Calculated properties

compound & space group & case & method & remark & result \\
\hline
Al2Sc & Fd-3m & free-standing 1.69 nm thick (110) film, 13 atomic layers, both faces Al-terminated, 300 K, current along [001] & r²SCAN & not checked against measurements & width-normalised Sharvin conductance G$_{Sh}$/W 7.03 G₀/nm; ballistic conductance normalised to cross-sectional area 0.322 ×10¹⁵ S/m²; specific ballistic conductance (G/A) divided by its bulk value 0.603; σ/σ$_{bulk}$ (same constant τ) 0.396 \\
amorphous indium-zinc oxide (2:1 In:Zn) & - & Zn atom (bonded to 4 O; 1.88 Å from the defect) at an O vacancy (charge +2; the missing O was bonded to 1 In and 3 Zn; nearest metals Zn at 1.9 Å, Zn at 2.3 Å, Zn at 2.4 Å, In at 2.5 Å and In at 3.3 Å) & r²SCAN & not checked against measurements; a learned potential made the glass; without the cell's charged background, about 0.2 eV higher per unit of positive charge; with the core hole its sign may differ & initial-state chemical shift of the Zn 1s binding energy from its mean in the defect-free film 0.40 eV; Zn 1s BE shift (initial state only, same atom, defective minus pristine) 0.26 eV \\
single Ni impurity in porous organosilicate glass (SiCOH) with methyl groups numbering two-thirds of the Si atoms & - & q = +2, midgap Fermi level, mean over the most stable site in each supercell & DD-PBE0 on r2SCAN geometries & not checked against measurements; the glass is a bond-switching model & solution energy referenced to the isolated Ni atom -1.10 eV \\
scandium at the Σ17 (410)[001] symmetric tilt boundary in face-centered cubic copper & - & Cu substitutional site, 1.5 Å off the boundary plane, 1 solute/0.79 nm² & r²SCAN & this method missed its lab check & E$_{seg}$ relative to a substitutional site in bulk Cu (negative if bound) -0.29 eV \\
rock-salt TaC & Fm-3m & In on Ta's site next to a vacancy of Ta, in the lowest form on its migration path & GGA-PBEsol & a rival form or path lies close; not checked against measurements & relaxation volume 1.3 Å3 \\
gallium mononitride & - & F-Cd pair (F$_\text{N}$–Cd$_\text{Ga}$), charge 0, spin 1/2, about C1 symmetry, nucleus: N with 4 Ga at 1.95 to 1.96 Å, 1.96 Å from the atom with the most spin & HSE & this charge is never the stable one & smallest-magnitude principal value of the ¹⁴N hyperfine tensor 10.6 MHz; ¹⁴N principal hyperfine coupling constant (middle by magnitude) 10.6 MHz; largest-magnitude principal component of the nitrogen-14 hyperfine interaction 14.9 MHz; core contribution to A$_{iso}$(¹⁴N) -1.10 MHz \\
gaseous AlCl(NHtBu) & - & name: (tert-butylamido)chloroaluminium & binary-encounter-Bethe (BEB) theory on Hartree-Fock orbitals with an ωB97M-V threshold & this method missed its lab check & maximum total electron ionization cross section σ$_{max}$ 18.6 Å² \\
zinc-blende ZnS & No. 216 & vacancy-Ag pair (Vac$_\text{S}$–Ag$_\text{Zn}$), lowest formation energy configuration for each q & HSE & not checked against measurements & lowest principal value of the elastic dipole tensor for q = +1, E$_{F}$ = E$_{VBM}$ (positive = expansive) 7.2 eV; median eigenvalue of P$_{ij}$ for q = +1 and E$_{F}$ = E$_{v}$ (positive = lattice expansion) 11.7 eV; highest principal component of the elastic dipole tensor, P$_{max}$ (charge state +1, Fermi level at the valence band maximum, positive for expansion of the host) 11.7 eV \\
reaction Ir(Me-amd)(CO)$_{2}$* → Ir(CH$_{3}$NC(CH$_{3}$)NCH$_{2}$)(CO)$_{2}$* + H* on Ir(111) precovered with 11.2 Al per nm² & - & 1.61 nm² cell, Me-amd: N,N'-dimethylacetamidinate & harmonic transition-state theory on optB88-vdW//rev-vdW-DF2 & the same calculation in rev-vdW-DF2 missed its lab check on clean surfaces' barriers; the barrier may be far too high, as the path may not begin at the reactant's lowest pose; the search may have missed a lower arrangement of the layer; only an estimate, as no saddle converged; may be too fast, as any rise to the separated fragments isn't counted & log10 of the reactive sticking coefficient at 300 °C 0.0 \\
wurtzite AlN & P63mc & C on N's site next to Ga on Al's site, charge 0, spin 1/2, about C1 symmetry, nucleus: N with 4 Al at 1.89 to 1.91 Å, 3.11 Å from the atom with the most spin & HSE & - & isotropic part of the nitrogen-14 hyperfine tensor 5.51 MHz; axial part b of the ¹⁴N hyperfine interaction (A∥ = a$_{iso}$ + 2b) 2.76 MHz; quadrupolar coupling constant C$_{Q}$ for nitrogen-14 0.34 MHz; η$_{Q}$ 0.32; site spin magnetisation (Voronoi-cell integration) 0.049 electrons; s-projected spin magnetization within the atom's PAW sphere 0.003 electrons \\
fluorinated α-Al$_{2}$O$_{3}$(0001) with 10.2 F/nm² & - & reaction Al(CF3COO)* + F* + CF3COOH(g) → Al(CF3COO)2* + HF(g) at a top Al atom (originally bonded to 3 F and 3 O), rebuilt surface structure, A$_{cell}$ = 1.37 nm² & RPBE//r2SCAN+rVV10 & not checked against measurements; the surface has many rebuilt forms, and lower ones may exist & energy change on ligand uptake 0.32 eV \\
amorphous indium-zinc oxide (5:1 In:Zn) & - & O atom (bonded to 3 In and 1 Zn; 3.42 Å from the defect) at an O vacancy (charge 0; the missing O was bonded to 3 In; nearest metals In at 1.6 Å, In at 1.7 Å, In at 2.0 Å and In at 3.8 Å) & r²SCAN & not checked against measurements; a learned potential made the glass; with the core hole its sign may differ & initial-state chemical shift of the O 1s binding energy from its mean in the defect-free film 0.62 eV; O 1s BE shift (initial state only, same atom, defective minus pristine) -0.06 eV \\
3R-indium(II) selenide & - & interstitial Ag atom & r2SCAN+rVV10 with HSE06 band edges + a hydrogenic model with r2SCAN's band mass & a lower state may be missing; less sure for a partly filled d or f shell & transition level ε(+1/0) measured from the VBM 1.14 eV; transition level ε(+1/0) measured down from the CBM 0.02 eV \\
gas-phase GeH$_{4}$ activation by Pt(CH$_{3}$)$_{2}$(CO)$_{2}$ through oxidative addition to yield PtH(GeH$_{3}$)(CH$_{3}$)$_{2}$(CO)$_{2}$ & - & - & ωB97M-V//ωB97X-D3(BJ) & this method missed its lab check on transition metals' reaction enthalpies & H(products) − H(reactants) at 298 K 25.4 kJ/mol; reaction free energy ΔG at 100 °C and 1 bar 78.7 kJ/mol; reaction free energy ΔG at 200 °C and 1 bar 93.4 kJ/mol; reaction free energy ΔG at 300 °C and 1 bar 108.0 kJ/mol; reaction free energy ΔG at 400 °C and 1 bar 122.4 kJ/mol \\
the reaction CH3OH* → CH3O* + H* on Ru(0001) precovered with 9.8 CO per nm² & - & 1.02 nm² cell & harmonic transition-state theory on RPBE//rev-vdW-DF2 & the barrier may be too high, as the path starts above the reactants' lowest state; any barrier to entering the layer is left out & common logarithm of the reaction probability per surface collision from the gas phase at 300 °C, layer blocking not included -13.8 \\
(Al, Mo) co-doped monoclinic HfO$_{2}$ (P21/c) with 12.5% Al and 6.25% Mo on the cation sites & - & cell and ions relaxed to zero stress, single Hf$_{26}$Al$_{4}$Mo$_{2}$O$_{64}$ SQS cell & r2SCAN+rVV10 & - & effective coordination of O atoms 3.1; d$_{mean}$(O), bond length 2.066 Å \\
Al(CH3) adsorbed on Rh(100) & - & - & rev-vdW-DF2 & - & d(Al_ads–Rh_surf), shortest 2.56 Å; Al–C bond length in the adsorbate 1.96 Å; C–H bond length in the adsorbate 1.10 Å \\
β-Si3N4(0001) with 6.0 NH2 and 6.0 NH per nm² & - & Ta atom (in C8H21N3Ta; bonded to 3 N, and to N of the surface) of the adsorbed product of the step N-Ta(NtBu)(NEt2)2* + NH3 → N-Ta(NtBu)(NH2)(NEt2)* + HNEt2 (earlier: Ta(NtBu)(NEt2)3 binds at N-H and loses NEt2 as HNEt2), coverage 0.67 per nm² & r2SCAN ΔSCF on r2SCAN+rVV10 geometries & not checked against measurements; the product may have lower forms; less sure for a transition metal in a compound & core-level Ta 4f7/2 binding-energy shift (relative to Ta bonded to 4 N in gaseous Ta(NtBu)(NEt2)3) -0.41 eV; initial-state part of the Ta 4f7/2 shift (relative to Ta bonded to 4 N in gaseous Ta(NtBu)(NEt2)3) 0.20 eV; final-state (screening) part of the Ta 4f7/2 shift (relative to Ta bonded to 4 N in gaseous Ta(NtBu)(NEt2)3) -0.61 eV \\
rutile (titanium(IV) oxide) & - & Ti-site Mo, charge -1, spin 3/2, about D2h symmetry, nucleus: O with 2 Ti at 1.91 Å and 1 Mo at 2.05 Å, 2.05 Å from the atom with the most spin, mean of 2 alike & HSE & - & N$_{p}$↑ − N$_{p}$↓ in the atom's PAW sphere -0.009 electrons \\
adsorbed CH$_{3}$N(CH$_{3}$)CH$_{2}$C(CH$_{3}$)O → adsorbed CH$_{3}$N(CH$_{3}$)CHC(CH$_{3}$)O + adsorbed H on η2-CuAl(001) with Al/Cu termination, lattice axes labelled so that b < c < a & - & - & r2SCAN+rVV10//rev-vdW-DF2 & not checked against measurements & Δ$_{r}$E for separately adsorbed species 0.24 eV \\
amorphous indium-gallium oxide (2:1 In:Ga) & - & In atom (bonded to 6 O; 2.60 Å from the defect) at interstitial H (charge +1; as a hydroxyl; nearest metals In at 2.5 Å, In at 2.5 Å, In at 2.6 Å, In at 2.9 Å and Ga at 3.0 Å) & HSE06 on r2SCAN geometries & such values missed their lab check, which had only other elements; a learned potential made the glass & ¹¹⁵In quadrupolar coupling constant C_Q 293 MHz \\
non-crystalline In–Ga–Zn oxide with [In]:[Ga]:[Zn] = 1:2:1 & - & O atom (bonded to 1 In and 2 Ga; 3.98 Å from the defect) at interstitial H (charge -1; as a hydroxyl; nearest metals Ga at 2.4 Å, Zn at 2.6 Å, In at 3.0 Å, Ga at 3.1 Å and Ga at 3.5 Å) & HSE06 on r2SCAN geometries & such values missed their lab check; a learned potential made the glass; it may ionize in a larger cell; metals trap two of the electrons, and in HSE06 such forms are almost never as stable as charge +1 & ¹⁷O C_Q -5.27 MHz \\
surface obtained from hydroxylated MgO(111) (13.1 bridging OH per nm²) by 9.8 OH-to-Cl substitutions per nm² & - & reaction OH(surface) + HCl(g) → Cl(surface) + H2O(g), 0.92 nm² surface cell & RPBE//r2SCAN+rVV10 & not checked against measurements; a rebuilt layer, which a real surface needn't reach & mean energy of reaction for building up this coverage from zero 0.12 eV; mean reaction energy between 6.6 nm⁻² and this coverage -0.21 eV \\
hydroxylated monoclinic HfO2(-111), with 2.3 terminal OH and 2.3 bridging OH per nm² & - & reaction O-H* + SiH(NMe2)3 → O-SiH(NMe2)2* + HNMe2 (first ligand exchange), 1.31 nm² cell & r2SCAN+rVV10 & other bonds change too & post-reaction bond distance R(Si-O) of the newly formed bond 1.84 Å \\